Q: What does PBE give for Nb3N2 in R-3m, no. 166 (biaxially strained by +2% in the (0001) plane)?
A: The density of states within about 0.2 eV of the Fermi level is 0.497 states/eV per atom, the energy relative to the unstrained cell is 12.51 meV/atom and the mean in-plane stress, positive in tension is 7.929 GPa.

Q: What does LDA give for ordered GeS0.4Se0.6 in C2/m, no. 12 (remark: doubtful: it includes the strain energy of another functional's geometry)?
A: The energy of formation is -0.26 eV per atom.

Q: What does LDA give for GaInBN3 in Cmcm, no. 63?
A: The calculated smallest direct gap is 0.748 eV.

Q: What does PET-OMAD-S (machine-learned potential) give for HfTi3O8 in P2 (+2.25% biaxial strain in the (001) plane)?
A: The volume is 10.9 Å³ per atom.

Q: What does LDA give for B2 IrAl in Pm-3m, no. 221 (uniaxial strain ∥ [111]: -3%)?
A: The energy relative to the unstrained cell is 15.05 meV/atom and the uniaxial stress, positive in tension is -12.63 GPa.

Task: estimate the PBE result for ordered CdS0.75Se0.25 in R-3m, no. 166 (at 1.5 GPa).
Answer: lattice constant a 3.906 Å, lattice constant c 38.35 Å, density 6.144 g/cm³, mean distance to the nearest neighbour 2.754 Å and mean distance from the Cd site to its 6 nearest neighbours 2.764 Å

Task: estimate the EAM (force field) result for Fe2Co3Pt3 in P-4m2, no. 115.
Answer: shear modulus (Hill average) 54.32 GPa, Young's modulus (Hill average) 149.6 GPa, elastic constant C11 242.4 GPa, elastic constant C12 185.0 GPa, elastic constant C13 184.9 GPa and elastic constant C33 229.5 GPa

Q: What does PBEsol give for SnSiO4 in P2 (remark: doubtful)?
A: The hole mass (harmonic mean over directions) is 5.039 m_e.

Task: estimate the PBE+D3(BJ) result for Al4Se3S in P3m1.
Answer: energy of formation -0.71 eV per atom

Task: estimate the rev-vdW-DF2 result for ordered W0.5Mo0.5Se2 in P-6m2, no. 187 (biaxially strained by +1% in the (0001) plane).
Answer: volume 20.9 Å³ per atom

Q: What does MACE-MPA-0 (machine-learned potential) give for ordered HgS0.4Se0.2Te0.4 in I4mm, no. 107?
A: The energy of formation is 0.01 eV per atom.

Task: estimate the PBEsol result for a sheet of Cr2F3Cl3 (+2.4% uniaxial strain in its plane, at right angles to a shortest lattice vector).
Answer: calculated band gap 1.38 eV